* hexagonal Nd₂Fe₁₂P₇ (P6̄, No. 174): r2SCAN interband ε2 (3 eV) 12, interband ε2 (5 eV) 8.4
* monoclinic K₂NaInI₄ (P2/m, No. 10): r2SCAN+rVV10 shifted to the HSE06 gap refractive index at long wavelengths 1.95, electronic permittivity 3.81, refractive index at 589 nm 2.04, birefringence at long wavelengths 0.027, birefringence at 589 nm 0.031, Abbe number 15
* hexagonal Hf₅Ge₃B (P6₃/mcm, No. 193): r2SCAN volume 17.2 Å³ per atom
* triclinic V₃O₅F (P1̄, No. 2): r2SCAN+U magnetic moment 0.44 μB per atom
* ScZrAs2 (R-3m): r2SCAN band centre from the Fermi level (filled shells, As 4p) -3.62 eV
* tetragonal K₂NaDyF₆ (I4/m, No. 87): r2SCAN electron effective mass 0.56 electron masses
* orthorhombic YPd₅Ga₇ (Imm2, No. 44): r2SCAN calculated band gap 0.00 eV
* monoclinic Ba₃CoO₄ (C2/c, No. 15): r2SCAN+U mean Bader charge (Ba) 1.51 e, mean Bader charge (Co) 1.02 e, mean Bader charge (O) -1.39 e